Computed values

Within transition-state theory on r2SCAN+rVV10, the reaction O-H* + MoOCl4 → O-MoOCl3* + HCl at a full inhibitor layer of bis(dimethylamino)dimethylsilane (bound by SiMe2(NMe2)2 + H* → SiC4H12N* + C2H7N; 2.1 per nm²), less one molecule per cell, on a-SiO2 with an OH site density of 4.1 sites/nm² (1.45 nm² slab cell, gas phase at 10 Pa) (remark: not checked against measurements; one patch of a glass that a learned potential made; the adsorbed precursor is ionized, so this holds only at about one per cell; the reference layer relaxed to a lower form; the slab has a lower form; with estimated vibrations) is found to have a log10 of the net rate per site in s⁻¹, ignoring competing reactions (250 °C) of -1.1, a log10 of the net rate per site in s⁻¹, ignoring competing reactions (400 °C) of -0.8 and a log10 of the net rate per site in s⁻¹, ignoring competing reactions (550 °C) of -0.6.